Computed values

| compound | symmetry | case | method | result |
|---|---|---|---|---|
| Zn5MgS3Se3 | P3m1, trigonal | +2.4% biaxial strain in the (0001) plane | r2SCAN+D3(BJ)-ATM | average electronic part of the relative permittivity 5.527; direction-averaged n(0) 2.351; n_e − n_o -0.042 |
| Y-Fe-Ru-Ni compound Y4FeRuNi2 | I4/mmm, tetragonal | -2.25% biaxial strain in the (110) plane, other dimensions held | DFT (PBEsol) | lowest zone-center optical phonon frequency (negative if imaginary) 90.00 cm^-1 |
| Sc2SbTe | P4/mmm | - | PET-OMat-S (machine-learned potential) | bulk modulus B_0 65 GPa |
| Mg2CaBaSr2P2As2 | Cm, monoclinic | - | DFT-LDA | directionally averaged hole effective mass (harmonic mean) 0.484 m0 |